Simulation summary

formula, space group, system, method, remark, result, observed
SnAl5Ag12, P-62m, -, r2SCAN+SOC, -, mean density of states in a window of roughly ±0.4 eV centred on EF 0.285 states/eV per atom, -
Sc2N, P6_3mc, -, PET-OMat-S (machine-learned potential), -, lowest zone-center optical phonon frequency (negative if imaginary) 48.34 cm^-1, -
Ir2PdTa3, P4/mmm, -, HSE06, without LO-TO splitting, highest phonon wavenumber at q = 0 (without LO–TO splitting) 184 cm^-1, -
GaIn4P3As2, Imm2, -, r2SCAN, -, lattice parameter a 4.160 Å; unit-cell parameter b 20.89 Å; lattice constant c 5.880 Å; density ρ 5.014 g cm⁻³; average nearest-neighbour interatomic distance 2.503 Å, -
C3H5NS2, P-1, at 4.5 GPa, PBE0, -, calculated band gap 4.21 eV, -
GeSc2S2Te2, Imm2, -0.75% [010] uniaxial strain, r2SCAN+rVV10, -, E(ε) − E(0) 0.644 meV per atom; uniaxial stress σ (positive in tension) -1.134 GPa, -
InMn2CuS4, I-42m, -, r2SCAN+rVV10, doubtful: it includes the strain energy of another functional's geometry, formation energy from the elements -0.91 eV/atom, -
NbTl2O3F, I4mm, -, r2SCAN, -, average volume per atom 16.9 Å³ per atom, -
V2FeS6, C2/m, -1% [010] uniaxial strain, PBEsol+DMFT, -, long-time d-shell moment in the paramagnet (maximum over sites) 0.309 μ_B; largest instantaneous d-shell magnetic moment 1.766 μ_B; effective mass enhancement 1.223, -
AlAg2Ti3, P4/mmm, -, r2SCAN, -, density ρ 6.472 g cm⁻³; average nearest-neighbour interatomic distance 2.819 Å; lattice parameter a 2.838 Å; lattice constant c 12.30 Å; average distance from the Ag site to its 12 nearest neighbors 2.883 Å, -
FeCuBr2I2, P1, ε_biax = -1% in the (001) plane, r2SCAN+rVV10, -, net magnetization 0.00 Bohr magnetons per atom, -
fluorite AmO2, -, -, r2SCAN, -, largest local spin magnetic moment μ_spin 5.345 μ_B, -
Co2Pt2Ni7, C2/m, -, PET-OMat-S (machine-learned potential), -, bulk modulus B0 204 GPa, -
Al2Se3, Pna2_1, -, r2SCAN, -, lattice parameter a 6.564 Å; unit-cell parameter b 11.02 Å; lattice constant c 12.19 Å; density ρ 4.385 g cm⁻³; average nearest-neighbour interatomic distance 2.411 Å; distance from selenium to the closest atom in its first coordination shell 2.357 Å, "Al2Se3 (defect wurtzite, P63mc): density 3.91 g/cm³"
Pb3SnS4, Cmmm, -, PET-MAD-S 1.6 (machine-learned potential), -, total energy minus that of the C2/m configuration in which 42% of pairs are unlike 0.599 meV per atom, -
CuV3N, Pm-3m, -, PET-OMat-S (machine-learned potential), -, formation energy from the elements -0.49 eV/atom, -
BaZn2Al, Cmcm, -, OFR2, -, calculated band gap 0.00 eV, -
Ga2In5PSb6, R3m, ε_biax = -1% in the (0001) plane, r2SCAN, -, lattice parameter a 4.444 Å; lattice constant c 77.46 Å; density ρ 5.548 g cm⁻³; average nearest-neighbour interatomic distance 2.689 Å; distance from indium to the closest atom in its first coordination shell 2.665 Å; maximum distance from In to its first-shell neighbors 2.845 Å, -
Pb2MgSbAs, Cmc21, -, HSE06, -, calculated band gap 0.51 eV, -
GaAg2Zr, Fm-3m, -, MACE-MPA-0 (machine-learned potential), -, Hill shear modulus 23.22 GPa; polycrystalline Young's modulus (Hill) 65.32 GPa; C11 127.7 GPa; C12 111.0 GPa; C44 44.66 GPa; Poisson's ratio from the Hill-averaged bulk and shear moduli 0.407, -
Al2Pd, Fm-3m, ε_biax = -1.5% in the (110) plane, HSE12s, -, calculated band gap 0.00 eV, -
In4ZnP4S, R3m, -, SevenNet-0 (machine-learned potential), -, C44 24.03 GPa; Poisson's ratio from the Hill-averaged bulk and shear moduli 0.292; longitudinal acoustic velocity (polycrystalline average) 4.512 km s⁻¹; transverse wave speed cT in a polycrystalline solid 2.446 km s⁻¹; θD^el 276.2 K, -
BaAg2, Cmmm, -, WC, -, mean density of states in a window of roughly ±0.4 eV centred on EF 0.442 states/eV per atom, -
InScC3N6, Cm, -, r2SCAN, -, average distance from the In site to its 7 nearest neighbors 2.351 Å, -